DFT results

Al4NP2Sb (Pm) by HSE06 hybrid DFT (remark: doubtful: it includes the strain energy of another functional's geometry) -> ΔHf -0.46 eV atom⁻¹
Hg2SSe (I41/amd) by MACE-MPA-0 (machine-learned potential) -> ΔHf -0.02 eV atom⁻¹